DFT results

formula; symmetry; case; method; remark; result
TiN(111), with a full layer of NH in the places of the next N; -; "reaction N-H* + N-TiCl3* → (N)2TiCl2* + HCl (later ligand exchange; following N-H* + TiCl4 → N-TiCl3* + HCl; the grafted Ti is bonded to one N and two NH of the surface), surface supercell of 0.93 nm²"; r2SCAN+rVV10; not checked against measurements; "overall reaction energy, products separated 0.99 eV; surface reaction energy excluding product desorption 0.63 eV; product desorption energy 0.36 eV"
gas-phase dissociation GeH2(OMe)2⁺ → GeH(OMe)2⁺ + H; -; -; ωB97M-V//ωB97X-D3(BJ); not checked against measurements; dissociation energy at 0 K 1.04 eV
amorphous InGaZnO4 of low density (5.24 g/cm³); -; "In atom (bonded to 4 O; 2.51 Å from the defect) at an O vacancy holding one H (charge +1; as H on metal; the missing O was bonded to 1 In, 1 Ga and 1 Zn; nearest metals Ga at 1.6 Å, Zn at 2.1 Å, In at 2.5 Å, Zn at 3.0 Å and In at 3.6 Å)"; LAK on r2SCAN geometries; "such values missed their lab check, which had only other elements; a learned potential made the glass; the sign means little, as η is near 1"; ¹¹⁵In NQCC (C_Q) 372 MHz
HfO2 in non-crystalline form; -; one N2 molecule, most favorable site in one cell, center to nearest glass atom 1.87 Å before insertion, shortest contact after insertion 2.36 Å for N–O; PBE0-D3(BJ) on r2SCAN+rVV10 geometries; "not checked against measurements; a learned potential made the glass; bonds of the glass change; for the intact gas, which may also react with the glass"; solution energy (relative to the free gas, negative if bound) 1.46 eV
Ir(111), with a quarter layer of O in fcc hollows (2×2); -; "O atom (bonded to C; O-C 1.17 Å) of intact adsorbed CoCp(CO)2, coverage 0.98 per nm²"; PBEsol ΔSCF on r2SCAN+rVV10 geometries; "its lab check passed, but had no case like this; partly dissociated, with a bond stretched by over 18%; at best metastable, as a reacted form is lower; a bond of the surface opens"; O 1s core-level binding energy (CLBE, Fermi-level reference, aligned to one measured peak) 531.13 eV
cubic diamond (carbon); -; (H_i + Vac_C) complex, minimum-energy configuration at every charge state; DD-r2SCAN; -; "lowest principal value of the defect elastic dipole, q = -1, Fermi energy at the valence-band maximum (expansion positive) 3.2 eV; second-largest principal value of the elastic dipole tensor Pij at q = -1 with the Fermi level at the valence band edge (positive sign for expansion) 3.2 eV; maximum eigenvalue of the elastic dipole tensor Pij for q = -1 and EF = E_VBM (positive = expansive) 12.2 eV"
MgPt5As; P4/mmm; r²SCAN geometry; r2SCAN + Boltzmann transport with a constant mean free path; this method missed its lab check; "1/(e·abs(mean RH)) at 295 K 1.45 ×10²² cm⁻³; Hall mobility at 295 K divided by the mean free path in nm 2.61 cm2/V·s"
wurtzite AlN containing 8.33 at.% gadolinium relative to total cations; -; film orientation (0001), biaxial strain -2%, one Al44Gd4N48 SQS, switching path: uniform, via layered hexagonal; r2SCAN meta-GGA; "the same calculation in r2SCAN+rVV10 missed its lab check; real films switch at far lower fields"; "Ec,int from the path's maximum slope, forward direction 46.7 MV/cm; intrinsic coercive field for backward switching, from the steepest slope of the energy path 46.4 MV/cm"
amorphous SiO2 with 4.1 OH per nm², carrying the product of O-H* + Ru(PhEt)(Et-chd) → O-Ru(PhEt)(Et-chd·H)*; -; H2 adsorbed, 1.45 nm² cell; HSE06-D3(BJ)//r2SCAN+rVV10; "not checked against measurements; one patch of a glass that a learned potential made; the precursor's own reaction is doubtful; the slab has a lower form"; adsorption energy for molecular (undissociated) adsorption, negative if favourable -0.09 eV
ruthenium aluminide; Pm-3m; compression ∥ [100], all other σij = 0; r2SCAN meta-GGA; "the structure may change to another form before the highest stress; past the first instability in r2SCAN"; "shortest Ru–Ru bond length at peak stress among bonds present in the unstrained crystal 2.09 Å; max. Ru-Ru interatomic distance at max. stress (zero-strain neighbor list) 3.56 Å; shortest Al–Al bond length at peak stress among bonds present in the unstrained crystal 2.09 Å; max. Al-Al interatomic distance at max. stress (zero-strain neighbor list) 3.56 Å; d_min(Ru–Al) at peak stress (neighbor pairs of the unstrained lattice) 2.73 Å; length of the longest original Ru–Al bond at the stress maximum 2.73 Å"
orthorhombic Pca2₁ ZrO2; -; stress-free, single domain, axis 1 the long one and 3 along the polarization as counted from fluorite; DFT (PBEsol); not checked against measurements; "piezoelectric coefficient d33 -2.5 pm/V; piezoelectric coefficient d31 -2.3 pm/V; piezoelectric coefficient d32 -3.1 pm/V; piezoelectric coefficient d15 -3.1 pm/V; piezoelectric coefficient d24 9.5 pm/V; film piezoelectric modulus d33,f under substrate clamping, along c -4.29 pm/V"
Si(111), with one CH3 on each top Si atom; -; "surface Si atom (bonded to 4 Si; 2.7 Å below the surface's top heavy atom; one of 9 alike)"; PBEsol ΔSCF on r2SCAN+rVV10 geometries; -; "vacuum-referenced Si 2p3/2 core-level binding energy calibrated against one experimental peak 103.11 eV; binding energy offset of the silicon 2p3/2 photoemission peak from the substrate's own peak -0.09 eV"